Task: estimate the PBEsol result for AgAu11In2Sn2 in I4/mmm, no. 139 (remark: doubtful).
Answer: density of states within about 0.4 eV of the Fermi level 0.317 states/eV per atom

Task: estimate the RPBE result for Bi7Si in Pm-3m, no. 221.
Answer: density of states within about 0.4 eV of the Fermi level 0.569 states/eV per atom

Task: estimate the PBEsol result for indium substituting for aluminum (In_Al) (site 5 of 5) in WMoAl10 in P312, no. 149 (1 of 30 replaced).
Answer: density of states within about 0.4 eV of the Fermi level 0.190 states/eV per atom

Q: What does PBE give for a 2D sheet of TiSSe?
A: The density of states within about 0.4 eV of the Fermi level is 0.259 states/eV per atom.

Q: What does PBEsol give for silicon substituting for bismuth (Si_Bi) in In2GaP2Bi in P3m1, no. 156 (1 of 4 replaced)?
A: The density of states within about 0.4 eV of the Fermi level is 0.108 states/eV per atom.

Task: estimate the rev-vdW-DF2 result for molybdenum substituting for zirconium (Mo_Zr) in ZrTi2 in P-6m2, no. 187 (1 of 12 replaced).
Answer: density of states within about 0.4 eV of the Fermi level 1.264 states/eV per atom

Q: What does r2SCAN give for InAu2Bi in P-6m2, no. 187?
A: The density of states within about 0.4 eV of the Fermi level is 0.354 states/eV per atom.

Q: What does r2SCAN give for a neutral magnesium interstitial (Mg_i) in C15 Mg2La in Fd-3m, no. 227 (24-atom simulation cell)?
A: The density of states within about 0.4 eV of the Fermi level is 0.812 states/eV per atom.

Task: estimate the LDA result for GaInSb2 in P3m1, no. 156.
Answer: density of states within about 0.4 eV of the Fermi level 0.061 states/eV per atom

Task: estimate the WC result for zirconium in Cmcm, no. 63.
Answer: density of states within about 0.4 eV of the Fermi level 1.130 states/eV per atom

Q: What does PBEsol give for TaNbCN in Pm?
A: The density of states within about 0.4 eV of the Fermi level is 0.505 states/eV per atom.

Q: What does LDA give for sulfur substituting for arsenic (S_As) in pyrite-type palladium diarsenide (12.5% S substitution)?
A: The density of states within about 0.4 eV of the Fermi level is 0.326 states/eV per atom.

Task: estimate the PBE+D3(BJ) result for a neutral silicon antisite on the carbon site (Si_C) (site 2 of 3) in Ge2Si3C3Sn2 in P3m1, no. 156 (30-atom simulation cell).
Answer: density of states within about 0.4 eV of the Fermi level 0.090 states/eV per atom

Task: estimate the PBEsol result for C14 Be2Fe in P63/mmc.
Answer: density of states within about 0.4 eV of the Fermi level 0.374 states/eV per atom, spin polarisation near the Fermi level -9.98 % and largest spin moment on one atom 1.874 μB

Q: What does PBEsol give for tantalum in Im-3m, no. 229?
A: The density of states within about 0.4 eV of the Fermi level is 1.269 states/eV per atom.

Q: What does PBE give for Mg substituting for Si (site 5 of 5) in Si7C in Amm2 (1 in 28)?
A: The density of states within about 0.4 eV of the Fermi level is 0.150 states/eV per atom.

Q: What does PBE give for a neutral missing oxygen atom (v_O) (site 6 of 6) in Hf3NbO8 in Pmm2, no. 25 (24-atom simulation cell) (remark: doubtful)?
A: The density of states within about 0.4 eV of the Fermi level is 0.319 states/eV per atom.

Q: What does vdW-DF2 give for Nb2WMoS8 in Pmm2 (remark: doubtful)?
A: The density of states within about 0.4 eV of the Fermi level is 0.454 states/eV per atom.

Task: estimate the r2SCAN result for platinum dibismuthide in P31m, no. 157.
Answer: density of states within about 0.4 eV of the Fermi level 0.394 states/eV per atom

Task: estimate the PBEsol result for a neutral missing niobium atom (v_Nb) in A15 niobium-germanium (32-atom simulation cell) (remark: doubtful).
Answer: density of states within about 0.4 eV of the Fermi level 0.922 states/eV per atom

Task: estimate the PBEsol result for a neutral missing iron atom (v_Fe) (site 2 of 2) in Fe6PtPd in P4/mmm, no. 123 (32-atom simulation cell).
Answer: density of states within about 0.4 eV of the Fermi level 1.118 states/eV per atom, spin polarisation near the Fermi level -42.31 %, net spin moment of the cell 64.09 μB and largest spin moment on one atom 2.730 μB

Q: What does r2SCAN+D3(BJ) give for a neutral selenium interstitial (Se_i) in ZrTaSnSe6 in P3m1, no. 156 (36-atom simulation cell)?
A: The density of states within about 0.4 eV of the Fermi level is 0.256 states/eV per atom.

Q: What does r2SCAN give for NbW2MoSe8 in Pmm2, no. 25?
A: The density of states within about 0.4 eV of the Fermi level is 0.244 states/eV per atom.

Task: estimate the PBEsol result for In4ScAlAs4N2 in P3m1, no. 156.
Answer: density of states within about 0.4 eV of the Fermi level 0.110 states/eV per atom and energy of mixing from In4ScAlN6 and In4ScAlAs6 in the P3m1 structure 164.2 meV/atom